Calculations on Na₃Hg₂ (P4₂/mnm) with DFT (PBE) yield a ρ of 5.41 g/cm³, a signed distance to the hull of all other phases (positive above) of -4 meV atom⁻¹, a cohesive energy of 0.95 eV atom⁻¹ and a D(E_F) of 0.43 per eV per atom. Experiment gives Na3Hg2 (P42/mnm) a density of 5.66 g/cm³ (Na3Hg2 type, X-ray density from lattice parameters).